First-principles data

B3LYP-D4/C-PCM with no outer waters gives aqueous-phase [WO(C₂H₃O₂)(OH)₂(H₂O)₂] (distorted octahedral, doublet, ligand bound by 1 carboxyl O; ligand, in any protonation state: acetate) a bond distance between the tungsten centre and the carboxyl O donor atom of 2.088 Å, a W–oxo bond length of 1.721 Å, a shortest W–O(hydroxide) distance of 1.950 Å, a longest W–O(hydroxo) distance of 1.958 Å, a shortest bond distance between tungsten and an aqua ligand of 2.156 Å and a maximum W–O(water) bond length of 2.386 Å.